Task: estimate the PBE result for the (100) surface of LuOs2Si2 (space group I4/mmm) (6.2 Å film) (remark: doubtful: it includes the strain energy of another functional's geometry).
Answer: surface formation energy 2.48 J/m2

Task: estimate the PBEsol result for the (010) face of magnesium iron fluoride MgFeF$_{4}$ (space group Cmmm) (6.8-Å-thick slab).
Answer: WF 4.57 eV

Q: What does PBE give for ordered Zr$_{0.4}$Ti$_{0.6}$N(100) (space group C2/m) (9.0-Å-thick slab)?
A: The average nearest-neighbor distance ⟨d$_{NN}$⟩ is 2.053 angstrom, the extent of the slab's atomic coordinates along the surface normal is 7.780 angstrom and the shortest interatomic distance d$_{min}$ is 1.910 angstrom.

Task: estimate the LDA result for ordered Sn$_{0.5}$Ge$_{0.25}$Si$_{0.25}$O$_{2}$ (space group Cmm2).
Answer: lattice parameter along the a axis 6.350 angstrom, b-axis length 6.366 angstrom and cell parameter along the c axis 5.997 angstrom

Q: What does PBE give for the (001) face of sodium iridium oxide Na$_{4}$IrO$_{4}$ (space group I4/m) (4.7-Å-thick slab)?
A: The WF is 3.07 eV.

Q: What does r2SCAN give for intermetallic AgCuIn$_{4}$(100) (space group I422) (6.8-Å-thick slab)?
A: The average nearest-neighbor distance ⟨d$_{NN}$⟩ is 2.734 angstrom, the extent of the slab's atomic coordinates along the surface normal is 5.589 angstrom and the shortest interatomic distance d$_{min}$ is 2.690 angstrom.

Task: estimate the HSE03 result for the neutral point defect S$_{i}$ in ordered Zr$_{0.5}$Ti$_{0.5}$S$_{2}$ (space group P$\bar{3}$m1) (periodic cell with 24 atoms) (remark: doubtful: the moment doesn't fit the electron count, so bands are partly filled on this k-mesh).
Answer: calculated largest eigenvalue gap in the neighborhood of the Fermi level 0.356 eV, calculated occupied-unoccupied gap 0.000 eV, net μ$_{spin}$ per cell 1.5 μB and maximum local spin moment 0.266 μB

Task: estimate the SCAN result for a nanosheet of gallium selenide.
Answer: IP 6.09 eV

Q: What does PBEsol give for the neutral point defect Ru$_{Al}$ in intermetallic RuCuAl$_{4}$ (space group P4/mmm) (vs. pure elements, 24 atoms/cell)?
A: The energy of formation is 0.80 eV.

Task: estimate the PBEsol result for the neutral point defect H$_{i}$ in vanadium niobium oxide VNbO$_{4}$ (space group P$\bar{4}$2$_{1}$m) (periodic cell with 24 atoms).
Answer: largest displacement of a host atom 0.290 angstrom

Task: estimate the PBEsol result for a neutral H interstitial in antifluorite Li2S (space group Fm-3m) (48-atom cell, S-rich).
Answer: energy of formation 1.93 eV

Task: estimate the PBE+D3(BJ) result for the neutral point defect P$_{B}$ in c-boron phosphide (in the phosphorus-rich limit, using a cell of 54 atoms) (remark: doubtful: it includes the strain energy of another functional's geometry).
Answer: energy of formation 2.37 eV

Q: What does HSEsol give for a sheet of InS (space group P-6m2) (2 layers)?
A: The E$_{vac}$ − E$_{CBM}$ is 4.46 eV.

Task: estimate the PBEsol result for the scandium indium nitride Sc$_{5}$InN$_{6}$ (space group C2/m).
Answer: electron effective mass 0.26 mₑ

Q: What does PBEsol give for Rh2O3(II)-type indium oxide(010) (5.6-Å-thick slab) (remark: doubtful: it includes the strain energy of another functional's geometry)?
A: The surface formation energy is 1.43 J/m2.

Task: estimate the PET-OMat-S (machine-learned potential) result for intermetallic Ta$_{2}$NbWMo$_{2}$ (space group Cmm2).
Answer: ΔH$_{f}$ -0.07 eV per atom

Task: estimate the r2SCAN result for the (010) surface of Pb3Se2Te (space group P21/m) (8.8 Å film).
Answer: E$_{vac}$ − E$_{CBM}$ 3.68 eV

Task: estimate the PBEsol result for NaPSe$_{2}$ (space group C2/m).
Answer: calculated largest eigenvalue gap in the neighborhood of the Fermi level 0.553 eV and calculated occupied-unoccupied gap 0.553 eV

Measurements on TaC (Fm-3m) find a work function of 3.93 eV (298 K).
Q: What does r2SCAN+rVV10 give for zinc blende tantalum carbide(110) (13.6-Å-thick slab)?
A: The WF is 4.16 eV.

Q: What does PBE give for ordered AlAs$_{0.2}$Sb$_{0.8}$(11$\bar{2}$0) (space group R3m) (4.3-Å-thick slab)?
A: The E$_{vac}$ − E$_{CBM}$ is 3.77 eV.

Task: estimate the r2SCAN result for Si substituting for C in a sheet of C (1 in 32).
Answer: lattice parameter along the a axis 2.476 angstrom, separation of the outermost nuclei along the surface normal 1.239 angstrom, mean dopant-site bond length (CN = 3) 1.750 angstrom and per-atom area change ΔA/A$_{0}$ 1.626 %

Task: estimate the PBE+D3(BJ) result for a nanosheet of ordered GaSe$_{0.5}$S$_{0.5}$ (space group P3m1) (2L).
Answer: E$_{vac}$ − E$_{CBM}$ 3.78 eV

Q: What does PBEsol give for the neutral point defect V$_{Ga}$ in GaBSb$_{2}$ (space group R3m) (vs. pure elements, 28 atoms/cell)?
A: The energy of formation is 0.37 eV.

Task: estimate the SevenNet-0 (machine-learned potential) result for intermetallic Mn$_{2}$CoAu (space group P4/mmm) (remark: not the ground state; doubtful: it relaxed to a cell whose proportions differ from the given one's by over 8%).
Answer: elastic tensor component C$_{44}$ 59.80 GPa, Poisson's ratio from the Hill-averaged bulk and shear moduli 0.382, longitudinal sound speed in the polycrystalline material 4.677 km/s, speed of sound (shear waves, polycrystal) 2.047 km/s and Debye temperature from elastic constants 283.1 K